DFT results

wurtzite GaN (space group P63mc), B on Ga's site next to Mn on Ga's site, charge +2, spin 1, about Cs symmetry, nucleus: Mn with 4 N at 1.69 to 1.85 Å, part of the defect and with the most spin / r2SCAN on HSE06 geometries (remark: not checked against measurements) / C_Q(⁵⁵Mn) 18.7 MHz